Simulation summary

HSE06 predicts that triclinic InMnF3 (P-1) (remark: not the ground state) has a calculated maximum gap around the Fermi energy of 2.912 eV, a calculated energy gap between occupied and unoccupied states of 2.912 eV and a maximum atom-resolved spin moment of 4.383 μ_B.
HSE06 predicts that iodine replacing sulfur (site 2 of 2) in orthorhombic YAgS2 (P212121) (1 in every 16 substituted) has a calculated maximum gap around the Fermi energy of 2.259 eV and a calculated energy gap between occupied and unoccupied states of 0.000 eV.
r2SCAN predicts that a neutral aluminum-on-phosphorus antisite (site 5 of 7) in rhombohedral InGaAl5P7 (R3m) (supercell of 42 atoms) has a calculated maximum gap around the Fermi energy of 0.772 eV and a calculated energy gap between occupied and unoccupied states of 0.000 eV.
PBEsol predicts that germanium replacing oxygen (3-fold site) in baddeleyite TiO2 (x_Ge = 12.5%) has a calculated maximum gap around the Fermi energy of 1.355 eV and a calculated energy gap between occupied and unoccupied states of 0.085 eV. When undoped TiO2 (phase not stated) is measured, the band gap is 3.12 eV (300 K).
HSE06 predicts that a neutral Zn vacancy (site 1 of 3) in CdHg3Zn4Te8 (Pmm2) (32-atom cell) has a calculated maximum gap around the Fermi energy of 1.015 eV and a calculated energy gap between occupied and unoccupied states of 0.000 eV.
LC-ωPBE gives triclinic SeS2 (P1) a calculated maximum gap around the Fermi energy of 7.419 eV and a calculated energy gap between occupied and unoccupied states of 7.419 eV.
r2SCAN0 predicts that a neutral zinc vacancy (site 1 of 2) in monoclinic K2Zn3O4 (C2/c) (supercell of 36 atoms) has a calculated maximum gap around the Fermi energy of 2.667 eV, a calculated energy gap between occupied and unoccupied states of 1.258 eV, a total magnetic moment per cell of 2 μ_B and a maximum atom-resolved spin moment of 0.609 μ_B.
HSE06 gives Sr2ScBiO6 (P21/c) a calculated maximum gap around the Fermi energy of 3.689 eV and a calculated energy gap between occupied and unoccupied states of 3.689 eV.
PBEsol predicts that a neutral cadmium-on-zinc antisite in cubic ZnCd3Se4 (P-43m) (supercell of 32 atoms) has a calculated maximum gap around the Fermi energy of 0.607 eV and a calculated energy gap between occupied and unoccupied states of 0.607 eV.
r2SCAN gives a neutral Zn-on-P antisite in SrCaZnPAs (Cmc21) (30-atom cell) a calculated maximum gap around the Fermi energy of 0.403 eV and a calculated energy gap between occupied and unoccupied states of 0.000 eV.
DD-RSH-CAM gives tantalum replacing antimony in double perovskite Ba2InSbO6 (1 in every 4 substituted) a calculated maximum gap around the Fermi energy of 4.311 eV and a calculated energy gap between occupied and unoccupied states of 4.311 eV.
N12 predicts that Pb5Cd2Se2Te5 (Cm) has a calculated maximum gap around the Fermi energy of 0.298 eV and a calculated energy gap between occupied and unoccupied states of 0.298 eV.